Computed values

BiPd6Ba2P in Pmmn, #59 | r2SCAN meta-GGA | Bi 6p orbital occupancy per atom 3.8 | Bi 6p-band center vs. EF (occupied states) -2.82 eV | P 3p orbital occupancy per atom 3.7 | P 3p-band center vs. EF (occupied states) -4.63 eV
Ra3P2S8 in P-3m1, #164 | HSE06 hybrid DFT | computed VBM–CBM gap 3.1 eV
Ca4Pt4Ge3 in C2/c | r2SCAN meta-GGA | Pt 5d orbital occupancy per atom 9.2 | Pt 5d-band center vs. EF (occupied states) -3.62 eV | Ge 4s orbital occupancy per atom 1.6 | Ge 4s-band center vs. EF (occupied states) -9.20 eV | Ge 4p orbital occupancy per atom 3.4 | Ge 4p-band center vs. EF (occupied states) -3.35 eV
Mg6AgIn5 in Cmmm | r2SCAN meta-GGA | mean atomic volume 22 Å³ per atom
Ti2Fe2Ni2GaAl in P-4m2 | r2SCAN meta-GGA | ρλ figure of merit along the worst transport axis 16.2 ×10⁻¹⁶ Ω m²
SnSc2P in R-3m, #166 | r2SCAN meta-GGA | Sc-site Vzz -0.15 ×10²¹ V/m² | η of the EFG at Sc 0.00 | Sc quadrupolar coupling magnitude 0.813 MHz | highest Sc NQR frequency 0.174 MHz | Sn-site Vzz -31.8 ×10²¹ V/m² | η of the EFG at Sn 0.00
NiCdCl5 in C2/c, #15 | r²SCAN+U | shortest Ni–Cl distance 2.22 Å | shortest Cd–Cl distance 2.53 Å
GdCrOSe2 in C2/m | r2SCAN meta-GGA | highest spin moment in any atom-centred sphere 6.87 μB